Simulation summary

- nickel–bromine neutral-atom pair in isolation, lowest electronic state found, spin-unrestricted: scalar-relativistic r2SCAN net number of unpaired spins (1.2 Å apart) 1, net number of unpaired spins (1.3 Å apart) 1, net number of unpaired spins (1.4 Å apart) 1, net number of unpaired spins (1.5 Å apart) 1, net number of unpaired spins (1.6 Å apart) 1, net number of unpaired spins (1.8 Å apart) 1
- low-density a-InGaZnO₄ model with ρ = 5.53 g·cm⁻³, O atom (bonded to 1 Ga and 2 Zn; 1.70 Å from the defect) at an O vacancy holding two H (charge +2; as one H on metal and a hydroxyl; the missing O was bonded to 2 In and 1 Zn; nearest metals In at 2.1 Å, In at 2.1 Å, Zn at 2.6 Å, Zn at 3.6 Å and Zn at 3.6 Å): r²SCAN (remark: such values missed their lab check; a learned potential made the glass) quadrupole coupling C_Q of ¹⁷O 3.40 MHz, field-gradient asymmetry η 0.61
- SiCl₄ on a clean germanium (100) surface, p(2×2) reconstruction with asymmetric (buckled) dimers, coverage 0.78 per nm², reacted: split into SiCl3 (on Ge) and Cl (on Ge), 1 Si-Cl bond opened: rev-vdW-DF2//r2SCAN+rVV10 (remark: the same calculation in r2SCAN+rVV10 missed its lab check; other products may be lower) reactive adsorption energy from the gas (negative if exothermic) -1.49 eV
- W(110) with a terrace F density of 0.9 per nm², etch step *WF3 + *F → WF4(g) (the W is an adatom, and takes F from the terrace), 1.13 nm² cell: RPBE//r2SCAN+rVV10 (remark: not checked against measurements; a structure isn't fully relaxed) reaction energy (to the separated products) 3.41 eV, desorption energy of the gaseous product 3.13 eV
- reaction MoO2Cl2* + H* → MoO2Cl* + HCl* on Si-terminated tetragonal MoSi2(112) precovered with 7.3 H per nm², 1.24 nm² cell: harmonic transition-state theory on r2SCAN+rVV10//rev-vdW-DF2 (remark: the same calculation in rev-vdW-DF2 missed its lab check on clean surfaces' barriers; the surface itself rearranges; the layer rearranges into a higher form than its reference, and a lower one may exist; an adsorbed state may be short-lived; it may split as it lands; the barrier may be far too high, as the path may not begin at the reactant's lowest pose; may be too fast, as any rise to the separated fragments isn't counted) log10 of the forward rate constant in s⁻¹ (200 °C, per site at unit coverages) -14.5, log10 of the forward rate constant in s⁻¹ (300 °C, per site at unit coverages) -9.6, log10 of the forward rate constant in s⁻¹ (400 °C, per site at unit coverages) -6.2
- CH₃CH(CH₂)NC(CH₃)NCH(CH₃)CH₃ on the (0001) surface of cobalt: rev-vdW-DF2 (remark: this method missed its lab check) formation energy (against CH4(g), NH3(g) and H2(g)) 5.74 eV
- O vacancy in an W(110)/amorphous SiO₂/W(110) stack with 1.8 more O per nm², 3.8 Å from the electrode's outer plane at interface 2, in the amorphous SiO2, at a site bonded to 2 Si, 8.8×10¹³ per cm²: HSE06 (remark: one site in one model; includes a wider rearrangement of the stack; only its sign was checked against measurements) shift of the electron barrier (positive if the effective work function rises) 0.01 eV
- Se_P point defect in unsupported 1L black phosphorus: HSE06 (remark: not checked against measurements) formation energy when neutral (from solid Se and black P) 1.06 eV, formation energy when neutral (with P from the monolayer itself and the rest from the elements) 1.07 eV
- bare WO₃(001) slab of the monoclinic polymorph, reaction MoO2Cl2 → MoO2Cl* + Cl* (dissociative adsorption), 1.08 nm² cell: transition-state theory on RPBE//r2SCAN+rVV10 (remark: r2SCAN+rVV10 missed its lab check on barriers) log10 of the rate of crossing the barrier in s⁻¹ (from the gas at 1 Torr, per free site, 100 °C) -17.5, log10 of the rate of crossing the barrier in s⁻¹ (from the gas at 1 Torr, per free site, 200 °C) -14.1, log10 of the rate of crossing the barrier in s⁻¹ (from the gas at 1 Torr, per free site, 300 °C) -11.8, log10 of the rate of crossing the barrier in s⁻¹ (from the gas at 1 Torr, per free site, 400 °C) -10.1
- 1T-HfS₂ [P3̄m1], F substituting for S: r2SCAN+rVV10 with HSE06 band edges (remark: a further charge may be stable; this method missed its lab check) highest stable charge 1 e, lowest stable charge 0.00 e
- a-InZnO (In:Zn = 1:1), Zn atom (bonded to 4 O at 1.91 to 2.06 Å), defect-free, quenched sample 3: r2SCAN with semicore states (remark: such values missed their lab check; a learned potential made the glass) quadrupole coupling C_Q of ⁶⁷Zn -17.8 MHz
- aqueous reaction Si(OCH3)3(CH=CH2) + H2O → Si(OH)(OCH3)2(CH=CH2) + CH3OH, undissociated molecules at 1 mol/L in pure water, no explicit solvent: r2SCAN-D4/SMD//B3LYP-D4 (remark: checked against only a few measurements) Gibbs energy of reaction at 25 °C -9.0 kJ/mol